4H-SiC [P63mc], Li on C's site, 4H polytype, quasi-cubic (k) C site, charge +1, Li relaxed off the site, like an interstitial beside a vacancy, no free-carrier scattering, averaged over directions; HSE06 (partly with r²SCAN force constants) + T-matrix and Boltzmann transport (remark: the same calculation in r2SCAN missed its lab check on dopants that give free carriers; the defect's scattering is probably a little low; from a small supercell, whose images affect the defect strongly); number density of defects degrading the 300 K lattice thermal conductivity by 10%: 1.9e+18 cm^-3; number density of defects degrading the 300 K lattice thermal conductivity by 50%: 3.1e+19 cm^-3